Calculated properties

| Formula | Symmetry | System | Functional | Remark | Result |
|---|---|---|---|---|---|
| InSb2Se4 | R-3m | - | r2SCAN+rVV10 | - | bulk modulus K 37 GPa |
| La2SiO4Se | #57 | - | r2SCAN meta-GGA | - | bulk modulus K 104 GPa |
| Cd2TeSe | P-4m2 | (112) surface | RPBE | relaxed again to a volume 9% larger than its try's | C adsorption energy (RPBE) 5.46 eV |
| AgSbTe | #12 | (101) facet | r2SCAN meta-GGA | - | work function 5.0 eV |